{"formula": "In₆P₅As", "sg": "C222, No. 21", "case": "biaxially strained by +2% in the (001) plane", "xc": "GFN1-xTB (tight binding)", "energy relative to the unstrained cell [meV/atom]": 4.606, "mean in-plane stress, positive in tension [GPa]": 1.384}
{"formula": "Hf2ZrC3", "sg": "P2/m", "xc": "MACE-MPA-0 (machine-learned potential)", "volume [Å³ per atom]": 12.8}
{"formula": "Cu₃Sb₂", "sg": "Pn-3m, No. 224", "xc": "PET-OMat-S (machine-learned potential)", "volume [Å³ per atom]": 21.1}
{"formula": "ordered Mg₀.₅Zn₀.₅O", "sg": "Pmn2₁, No. 31", "xc": "rigid-ion Morse (force field)", "shear modulus (Hill average) [GPa]": 34.21, "Young's modulus (Hill average) [GPa]": 94.58}
{"formula": "InAlSb2", "sg": "P3m1", "xc": "DFT (PBEsol)", "formation energy [eV per atom]": -0.07}
{"formula": "YSc4N5", "sg": "R-3m", "xc": "DFT (PBE)", "lattice constant a [Å]": 3.249, "lattice constant c [Å]": 39.78, "density [g/cm³]": 4.641, "mean distance to the nearest neighbour [Å]": 2.288}
{"formula": "InCuO", "sg": "Cmme, No. 67", "xc": "DFT (PBE)", "lattice constant a [Å]": 6.038, "lattice constant b [Å]": 8.357, "lattice constant c [Å]": 4.462, "density [g/cm³]": 5.734, "mean distance to the nearest neighbour [Å]": 2.025}
{"formula": "cubic rubidium cadmium fluoride", "xc": "GW (G₀W₀@PBE)", "calculated band gap [eV]": 6.23}
{"formula": "IrPdSi₂", "sg": "Pmm2, No. 25", "xc": "PET-OMat-S (machine-learned potential)", "formation energy [eV per atom]": -0.50}
{"formula": "zinc-blende GaN", "sg": "F-43m", "xc": "GW (G₀W₀@PBE)", "calculated smallest direct gap [eV]": 2.425, "lab value": "band gap 3.28 eV (zincblende)"}
{"formula": "silicon", "sg": "Ia-3, No. 206", "case": "biaxially strained by +2% in the (001) plane", "xc": "SCC-DFTB (tight binding)", "energy relative to the unstrained cell [meV/atom]": 9.858, "mean in-plane stress, positive in tension [GPa]": 4.137}
{"formula": "Sc3InGa2N6", "sg": "C2", "xc": "DFT-LDA", "hole mass (harmonic mean over directions) [m_e]": 0.501}
{"formula": "M'-yttrium tantalate", "case": "under uniaxial strain of +1% in the [010] direction, other dimensions fixed", "xc": "PET-OMAD-S (machine-learned potential)", "energy relative to the unstrained cell [meV/atom]": 0.680, "uniaxial stress, positive in tension [GPa]": 1.736}
{"formula": "kalsilite (KAlSiO4)", "sg": "P63", "case": "-2% biaxial strain in the (0001) plane", "xc": "DFT (PBEsol)", "energy relative to the unstrained cell [meV/atom]": 4.817, "mean in-plane stress, positive in tension [GPa]": -2.495}
{"formula": "ordered In₀.₅GaAl₀.₅O₃", "sg": "R3, No. 146", "case": "biaxially strained by +1% in the (0001) plane", "xc": "mBJ", "calculated smallest direct gap [eV]": 4.315}
{"formula": "ordered CuScS₁.₅Se₀.₅", "sg": "C2, No. 5", "case": "uniaxial [100] strain of -1%", "xc": "DFT (PBEsol)", "calculated smallest direct gap [eV]": 1.262}
{"formula": "BaPbTi2O6", "sg": "P4/mmm", "case": "at 10 GPa", "xc": "PET-OMAD-S (machine-learned potential)", "remark": "without LO-TO splitting", "highest zone-center phonon [cm⁻¹]": 731}
{"formula": "Co3Ni2Si10", "sg": "Immm", "xc": "DFT-LDA", "remark": "doubtful: it includes the strain energy of another functional's geometry", "formation energy [eV per atom]": -0.59}
{"formula": "ordered Cd₀.₅Hg₀.₂₅Zn₀.₂₅S", "sg": "P3m1, No. 156", "case": "P3m1-type order, 30% pairs of dissimilar atoms", "xc": "PBE+D3", "remark": "doubtful: it includes the strain energy of another functional's geometry", "energy relative to the P3m1 order with 40% unlike pairs [meV/atom]": -1.028}
{"formula": "ordered CdS₀.₈₇₅Se₀.₁₂₅", "sg": "P3m1, No. 156", "xc": "DFT-LDA", "volume [Å³ per atom]": 24.1}
{"formula": "InScN2", "sg": "P3m1", "xc": "hybrid DFT (HSE06)", "calculated smallest direct gap [eV]": 2.355}
{"formula": "NiZn", "sg": "R-3m", "xc": "DFT (PBE)", "density of states within about 0.2 eV of the Fermi level [states/eV per atom]": 0.701}
{"formula": "CuAu-I ordered In₀.₅Ga₀.₅As", "xc": "DFT (PBE)", "remark": "doubtful", "elastic constant C44 [GPa]": 39.23, "Poisson's ratio (Hill average)": 0.271, "Vickers hardness (empirical estimate) [GPa]": 4.371, "longitudinal speed of sound in a polycrystal [km/s]": 4.207, "transverse speed of sound in a polycrystal [km/s]": 2.357, "elastic Debye temperature [K]": 261.5}
{"formula": "ZrTaN₂", "sg": "P-6m2, No. 187", "case": "under uniaxial strain of -2.25% in the [11-20] direction, other dimensions fixed", "xc": "DFT (PBE)", "density of states within about 0.2 eV of the Fermi level [states/eV per atom]": 0.344, "mean Fermi velocity [10⁵ m/s]": 4.553, "energy relative to the unstrained cell [meV/atom]": 9.813, "uniaxial stress, positive in tension [GPa]": -12.76}
{"formula": "YScP2", "sg": "P4/mmm", "xc": "DFT (PBEsol)", "elastic constant C33 [GPa]": 228.4, "elastic constant C44 [GPa]": 46.23}
{"formula": "Au₄In₇Sn", "sg": "P-43m, No. 215", "xc": "MACE-MPA-0 (machine-learned potential)", "lowest optical phonon at the zone centre (negative if imaginary) [cm⁻¹]": 49.37}
{"formula": "Cd₂AsI", "sg": "P3m1, No. 156", "xc": "AM05", "lowest optical phonon at the zone centre (negative if imaginary) [cm⁻¹]": 34.59}
{"formula": "GaAlNAs", "sg": "Pmm2, No. 25", "xc": "PBE+D3(BJ)", "mean Fermi velocity [10⁵ m/s]": 4.970}
{"formula": "Sr₂OCl₂", "sg": "Cmmm, No. 65", "case": "at a pressure of 3 GPa", "xc": "revPBE", "volume [Å³ per atom]": 23.4}
{"formula": "ordered Ge₀.₅Sn₀.₅S₁.₅Se₀.₅", "sg": "P3m1, No. 156", "case": "biaxially strained by -4.5% in the (0001) plane", "xc": "r2SCAN+D3(BJ)", "lattice constant a [Å]": 3.419, "lattice constant c [Å]": 12.27, "density [g/cm³]": 4.899, "mean distance to the nearest neighbour [Å]": 2.474, "shortest distance from Ge to its first shell of neighbours [Å]": 2.404, "longest distance from Ge to its first shell of neighbours [Å]": 2.407}
{"formula": "ordered TiPtSi₀.₅Ge₀.₅", "sg": "P-4m2, No. 115", "case": "biaxially strained by +1.6% in the (001) plane", "xc": "DFT (PBE)", "remark": "doubtful", "electron effective mass [electron masses]": 0.53}
{"formula": "Cs₂PtC₂", "sg": "P-3m1, No. 164", "case": "biaxially strained by -2.25% in the (10-10) plane", "xc": "DFT (r2SCAN)", "remark": "doubtful", "hole mass (harmonic mean over directions) [m_e]": 0.304}